r2SCAN meta-GGA predicts that Co_Pt (10-fold site) in molybdenum platinum silicide MoPt2Si3 (Pmc21) (1 in 8) has a lattice parameter along the a axis of 3.470 angstrom, a unit-cell edge length b of 9.161 angstrom, a unit-cell parameter c of 5.464 angstrom, an average distance from the dopant site to its 10 nearest neighbors of 2.598 angstrom and a change in average atomic volume of -1.649 %.
r2SCAN meta-GGA gives Cu_Co in Heusler NbCo2Al (25% Cu) a lattice parameter along the a axis of 5.969 angstrom, an average distance from the dopant site to its 8 nearest neighbors of 2.593 angstrom and a change in average atomic volume of 1.715 %.
HSE06 hybrid DFT predicts that ZnAlNO (Pca21) has a lattice parameter along the a axis of 5.485 angstrom, a unit-cell edge length b of 6.323 angstrom and a unit-cell parameter c of 5.097 angstrom.
r2SCAN meta-GGA predicts that the calcium ruthenium oxide Ca2Ru2O7 (I41/amd) has a lattice parameter along the a axis of 7.199 angstrom and a unit-cell parameter c of 10.18 angstrom.